DFT results

* KBaHgSb (potassium barium mercury antimonide) (F-43m), neutral Ba vacancy, 32-atom supercell, referenced to the pure elements: DFT (r2SCAN) formation energy 3.64 eV